Simulation summary

tetragonal Rb5In4I9 (No. 123) | r²SCAN+rVV10 | ΔHf: -1.1 eV atom⁻¹
rhombohedral CuBe3AlO5 (No. 160) | PBEsol | atomic volume: 8 A^3/atom
cubic Ca3YO4 (No. 221) | r²SCAN | specific surface energy of the easiest face in its most favourable termination: 0.61 J/m^2 | work function ϕ of the energetically favoured termination of the easiest-to-form crystal face: 2.97 eV
orthorhombic Rb6Cu3MnTa2Se4S8 (No. 70) | r²SCAN | ΔHf: -1.1 eV atom⁻¹
TiPd3 (P63/mmc), (10-13) surface | LDA | surface energy: 2.2 J/m^2
tetragonal Sr4O3(O2) (No. 123), (001)-oriented surface | r²SCAN | surface energy: 0.3 J/m^2
tetragonal Fe5AsTe3 (No. 99) | r²SCAN | ΔHf: -0.1 eV atom⁻¹
monoclinic PbGe24Si11O72 (No. 3), compare: mixture | LDA against the same mixture relaxed again | formation energy with respect to competing phases (LDA): 152 meV atom⁻¹
monoclinic Tb2Ge2O7 (No. 12) | r²SCAN (remark: 4f moments left out) | magnetization M: 0.0 μB/atom
monoclinic Pb3Zr2TiO12 (No. 13) | GLLB-SC | calculated offset of the lowest direct bandgap above the fundamental bandgap with the GLLB-SC functional: 0.00 eV
orthorhombic BiHfS3Cl (No. 62) | r²SCAN+rVV10 | mean specific surface energy of the Wulff polyhedron: 0.23 J/m^2 | dominant facet family's share of the equilibrium crystal shape (ECS) area: 67 % | equilibrium crystal shape (ECS) flatness: 1.12 | Wadell sphericity of the Wulff polyhedron: 0.75 | E_f of a 5 nm nanoparticle: -1.199 eV atom⁻¹
Nb3Pt2B7 (P-3m1), (01-19) surface | r²SCAN | surface energy: 1.5 J/m^2
SrTe2 (I4/mcm) | HSE06 | calculated minimum direct band gap: 2.07 eV | calculated band gap including spin-orbit coupling: 0.83 eV
Th5Be4Ga2Ge2Si3 (P-6m2) | r²SCAN | ΔHf: -0.6 eV atom⁻¹
monoclinic TlV5S10 (No. 8) | r²SCAN (remark: the magnetic order is undecided) | maximum local moment m_max: 1.35 μB | magnetic polarization J: 0.19 T | FM stabilisation energy against the most favourable competing order: 1 meV per magnetic atom
cubic Sc6Hf2N7 (No. 212) | r²SCAN | magnetization M: 0.0 μB/atom
NiGe2 (Fm-3m), (110) surface, no spin | r²SCAN | workfunction: 4.7 eV
monoclinic Ba16OsW7O40 (No. 8) | r²SCAN | modulus of rigidity: 46 GPa | modulus of elasticity in tension: 119 GPa
tetragonal PdAg2 (No. 139) | r²SCAN+rVV10 | incompressibility: 137 GPa
Mo2Ni3Si Laves phase | r²SCAN (remark: the magnetic order is undecided) | maximum local moment m_max: 0.42 μB | magnetic polarization J: 0.23 T | absolute DOS spin polarization at EF: 16 % | FM stabilisation energy against the most favourable competing order: 0.0 meV per magnetic atom
tetragonal Nb3Al2C2 (No. 139) | r²SCAN | magnetization M: 0.0 μB/atom
(121)-oriented orthorhombic CaLaGaO4 surface (No. 62) | r²SCAN | IP: 5.5 eV
GdCu5In (R-3m), (10-11) surface | r²SCAN | surface energy: 1.4 J/m^2
(100)-oriented monoclinic GaAlO3 surface (No. 11) | the study of adsorption in BEEF-vdW (on RPBE's structures) | standard deviation of the fluorine adsorption energy over the BEEF-vdW ensemble: 0.28 eV
Cu4Nb4Mo3Se14 (R-3) | r²SCAN+rVV10 | magnetization M: 0.0 μB/atom
tetragonal CuHg2GaS4 (No. 82) | HSE06 | atomic volume: 22 A^3/atom
tetragonal Mg4SbTe2Br (No. 121) | derived from HSE06, and from the study of doping limits (r²SCAN+rVV10, against HSE06's band edges) | Fermi energy range ΔEF between the two doping limits: 0.36 eV
beta-CoAl, double counting: fixed, kelvin: 600, wavelength: 633 | r²SCAN+DMFT at 600 K with a fixed double counting, paramagnetic, from the conductivity under 0.5 eV | ħω_p (DMFT, σ(ω) integrated from 0 to 0.5 eV): 4.04 eV
trigonal IrSbI (No. 164) | HSE06 | calculated minimum direct band gap: 2.03 eV
triclinic ReTeSe (No. 2) | r²SCAN+rVV10 | ρ_calc: 9.30 g/cm3 | crystal binding energy relative to isolated atoms: 4.70 eV atom⁻¹
monoclinic LiAgMgSnO4 (No. 14) | r²SCAN+rVV10 | ρ_calc: 5.85 g/cm3 | crystal binding energy relative to isolated atoms: 4.64 eV atom⁻¹
(010)-oriented orthorhombic Cs2MgO2 surface (No. 72) | r²SCAN | ionisation potential from a semi-local functional: 1.81 eV | depth of the conduction band minimum below the vacuum level in semilocal DFT: -0.75 eV